Computed values

Pb6SeS2Te3 in No. 157 | PBE+rVV10L | calculated smallest direct gap 0.984 eV